First-principles data

Within bond-order (force field), cubic ordered CdTe<sub>0.25</sub>Se<sub>0.75</sub> (P-43m) is found to have a θ<sub>D</sub>^el of 181.7 K.

Within PET-OMat-S (machine-learned potential), Hf2TaW2C5 (C2/m) is found to have a θ<sub>D</sub>^el of 515.6 K.

cubic ordered Cd<sub>0.75</sub>Hg<sub>0.25</sub>Se (P-43m) was studied in Stillinger-Weber (force field), where its θ<sub>D</sub>^el equals 228.6 K.

Th2SiGe (Pmc21) was studied in PBEsol, where its θ<sub>D</sub>^el equals 231.4 K.

Within PBEsol, monoclinic Ag<sub>3</sub>In<sub>2</sub>BiO<sub>6</sub> (C2/m) is found to have a θ<sub>D</sub>^el of 254.8 K.

Within MACE-MPA-0 (machine-learned potential), In2Ga3As5 (Imm2) is found to have a θ<sub>D</sub>^el of 247.9 K.

Within PBEsol, rhombohedral Li<sub>4</sub>TaBiV<sub>2</sub>O<sub>12</sub> (R3) is found to have a θ<sub>D</sub>^el of 460.0 K.

Within PBEsol, tetragonal Ag<sub>2</sub>InGaTe<sub>4</sub> (I-4) is found to have a θ<sub>D</sub>^el of 173.8 K.

Zr2S3O (Pmc21) was studied in SevenNet-l3i5 (machine-learned potential), where its θ<sub>D</sub>^el equals 417.8 K.

monoclinic SrMgO<sub>4</sub> (P2<sub>1</sub>/c) was studied in SevenNet-0 (machine-learned potential), where its θ<sub>D</sub>^el equals 347.0 K.

InGa3Sb4 (P-43m) was studied in PBEsol (remark: doubtful: the k-mesh, or the interpolation on it, may be too coarse), where its θ<sub>D</sub>^el equals 186.1 K.

L12 Fe3Ni (Pm-3m) was studied in PET-OMat-S (machine-learned potential), where its θ<sub>D</sub>^el equals 413.4 K.

cubic ordered Mg<sub>0.75</sub>Cd<sub>0.25</sub>O (Pm-3m) was studied in PBE+D3, where its θ<sub>D</sub>^el equals 633.8 K.

Within PBE, LiNbO3-type magnesium metasilicate is found to have a θ<sub>D</sub>^el of 958.0 K. When MgSiO3 (enstatite, Pbca) is measured, the Debye temperature is 734 K (298 K, from elastic constants).

cubic Pt<sub>3</sub>Au (Pm-3m) was studied in PBEsol, where its θ<sub>D</sub>^el equals 237.5 K.

Co3NiPd4 (R-3m) was studied in EAM (force field), where its θ<sub>D</sub>^el equals 340.1 K.